First-principles data

the fluorine-on-oxygen substitutional defect in InGaZnO4 (amorphous, low density, 5.53 g/cm³) (at an O site originally bonded to Ga at 1.91 Å, Zn at 2.01 Å, Zn at 2.03 Å, Zn at 2.19 Å) was studied in r2SCAN (remark: a learned potential made the glass; not checked against measurements; one site in one model; in a larger cell the conduction band may take its electrons), where its transition level below conduction band (+1/-1) equals -0.66 eV.